DFT results

hybrid DFT (HSE06) predicts that tetragonal ordered Mg0.25Cd0.25Hg0.5S (I-42m) has an a of 5.862 Å, a unit cell dimension c of 11.62 Å, a density ρ of 5.539 g/cm³ and an average nearest-neighbour interatomic distance of 2.494 Å. DFT (r2SCAN) predicts that trigonal ordered Sn0.375Ge0.25Si0.375 (P3m1) (1.5 GPa) has an a of 4.113 Å, a unit cell dimension c of 13.85 Å, a density ρ of 4.794 g/cm³, an average nearest-neighbour interatomic distance of 2.493 Å, a shortest Ge nearest-neighbour distance of 2.411 Å and a largest Ge–ligand distance in the first coordination shell of 2.649 Å. DFT (r2SCAN) gives BeZnTe2 (Pmc21) an a of 4.139 Å, a unit-cell edge length b of 7.201 Å, a unit cell dimension c of 6.843 Å, a density ρ of 5.367 g/cm³ and an average nearest-neighbour interatomic distance of 2.501 Å. DFT (r2SCAN) gives tetragonal Ir3Rh (P4/mmm) an a of 2.711 Å, a unit cell dimension c of 7.663 Å, a density ρ of 20.03 g/cm³ and an average nearest-neighbour interatomic distance of 2.707 Å. DFT (r2SCAN) predicts that rhombohedral ordered Mg0.25Zn0.75S0.5Se0.5 (R3m) (uniaxial [0001] strain of +1%) has an a of 3.936 Å, a unit cell dimension c of 39.38 Å, a density ρ of 4.172 g/cm³, an average nearest-neighbour interatomic distance of 2.407 Å, a shortest S nearest-neighbour distance of 2.342 Å and a largest S–ligand distance in the first coordination shell of 2.466 Å. DFT (r2SCAN) predicts that tetragonal MgCuP (P4/nmm) has an a of 3.823 Å, a unit cell dimension c of 6.124 Å, a density ρ of 4.410 g/cm³ and an average nearest-neighbour interatomic distance of 2.483 Å. DFT (r2SCAN) gives hexagonal ScZr5 (P-62m) an a of 5.641 Å, a unit cell dimension c of 5.129 Å, a density ρ of 5.887 g/cm³ and an average nearest-neighbour interatomic distance of 3.176 Å. DFT (r2SCAN) gives orthorhombic ordered Ge0.5Si0.5O2 (Cmmm) (biaxial ε∥ = +1.6%, (010) plane) an a of 6.144 Å, a unit-cell edge length b of 6.087 Å, a unit cell dimension c of 2.820 Å, a density ρ of 5.187 g/cm³, an average nearest-neighbour interatomic distance of 1.826 Å and a shortest Si nearest-neighbour distance of 1.808 Å. DFT (r2SCAN) gives orthorhombic CuSi2P3 (Imm2) an a of 3.678 Å, a unit-cell edge length b of 11.02 Å, a unit cell dimension c of 5.270 Å, a density ρ of 3.306 g/cm³, an average nearest-neighbour interatomic distance of 2.234 Å and a shortest Cu nearest-neighbour distance of 2.258 Å. DFT (r2SCAN) predicts that hexagonal ZnWN2 (P6_3mc) has an a of 2.917 Å, a unit cell dimension c of 11.45 Å, a density ρ of 10.91 g/cm³ and an average nearest-neighbour interatomic distance of 1.989 Å. DFT (r2SCAN) predicts that Si2CGe (P-4m2) has an a of 3.485 Å, a unit cell dimension c of 9.932 Å, a density ρ of 3.876 g/cm³, an average nearest-neighbour interatomic distance of 2.109 Å, a shortest Ge nearest-neighbour distance of 2.289 Å and a largest Ge–ligand distance in the first coordination shell of 2.303 Å. DFT (PBEsol) predicts that LaYPd2 (Pm) has an a of 3.760 Å, a unit-cell edge length b of 4.598 Å, a unit cell dimension c of 5.641 Å, a density ρ of 7.957 g/cm³, an average nearest-neighbour interatomic distance of 2.938 Å and a mean separation ⟨d⟩ between yttrium and its 7 closest neighbors of 3.004 Å. r2SCAN+D3(BJ) predicts that tetragonal SnO has an a of 3.795 Å, a unit cell dimension c of 4.784 Å, a density ρ of 6.494 g/cm³, an average nearest-neighbour interatomic distance of 2.217 Å, a shortest O nearest-neighbour distance of 2.217 Å and a largest O–ligand distance in the first coordination shell of 2.217 Å. In experiments on SnO (P4/nmm), a = 3.81 Å (tP4) and the density is 6.39 g/cm³ (tetragonal). DFT (r2SCAN) gives orthorhombic ordered Mg0.4Cd0.6S0.8Se0.2 (Imm2) an a of 4.138 Å, a unit-cell edge length b of 4.145 Å, a unit cell dimension c of 29.08 Å, a density ρ of 3.950 g/cm³, an average nearest-neighbour interatomic distance of 2.505 Å and a shortest Se nearest-neighbour distance of 2.556 Å. DFT (r2SCAN) predicts that orthorhombic SrNi2Zn2 (Fmmm) has an a of 5.861 Å, a unit-cell edge length b of 5.853 Å, a unit cell dimension c of 10.11 Å, a density ρ of 6.430 g/cm³, an average nearest-neighbour interatomic distance of 2.565 Å and a mean separation ⟨d⟩ between nickel and its 5 closest neighbors of 2.448 Å. DFT (r2SCAN) predicts that rhombohedral Mg3S2Se (R3m) has an a of 4.082 Å, a unit cell dimension c of 29.75 Å, a density ρ of 2.507 g/cm³ and an average nearest-neighbour interatomic distance of 2.470 Å. DFT (r2SCAN) predicts that tetragonal Ti5Ir3 (P4/mmm) has an a of 3.066 Å, a unit cell dimension c of 12.89 Å, a density ρ of 11.18 g/cm³ and an average nearest-neighbour interatomic distance of 2.684 Å. DFT (PBEsol) predicts that trigonal MgMnTeO6 (P312) (remark: not the ground state) has an a of 4.969 Å, a unit cell dimension c of 4.538 Å, a density ρ of 5.181 g/cm³ and an average nearest-neighbour interatomic distance of 1.925 Å. DFT (r2SCAN) gives orthorhombic W2Re (Cmmm) an a of 4.442 Å, a unit-cell edge length b of 13.34 Å, a unit cell dimension c of 3.144 Å, a density ρ of 19.75 g/cm³ and an average nearest-neighbour interatomic distance of 2.717 Å. DFT (r2SCAN) predicts that orthorhombic Sc2PdLi (Immm) has an a of 4.705 Å, a unit-cell edge length b of 4.708 Å, a unit cell dimension c of 6.647 Å, a density ρ of 4.585 g/cm³, an average nearest-neighbour interatomic distance of 2.880 Å and a mean separation ⟨d⟩ between lithium and its 8 closest neighbors of 2.881 Å. hybrid DFT (HSE06) gives tetragonal Hf2Ir2BiSb (P-4m2) an a of 4.483 Å, a unit cell dimension c of 6.342 Å, a density ρ of 13.97 g/cm³ and an average nearest-neighbour interatomic distance of 2.738 Å. DFT (r2SCAN) gives rhombohedral AuSn2 (R-3m) an a of 4.657 Å, a unit cell dimension c of 12.13 Å, a density ρ of 9.503 g/cm³, an average nearest-neighbour interatomic distance of 2.896 Å, a shortest Sn nearest-neighbour distance of 2.896 Å and a largest Sn–ligand distance in the first coordination shell of 3.445 Å. Measurements on AuSn2 (ε, orthorhombic, Pbca) find a density of 10.07 g/cm³. DFT (r2SCAN) predicts that monoclinic LaBiO2Se (P2_1/m) has an a of 6.845 Å, a unit-cell edge length b of 4.105 Å, a unit cell dimension c of 7.879 Å, a density ρ of 7.183 g/cm³, an average nearest-neighbour interatomic distance of 2.472 Å and a lattice angle β of the conventional cell of 106.6 °. DFT (r2SCAN) predicts that rhombohedral Cd4SnS4Te (R3m) has an a of 3.987 Å, a unit cell dimension c of 48.99 Å, a density ρ of 6.087 g/cm³ and an average nearest-neighbour interatomic distance of 2.780 Å.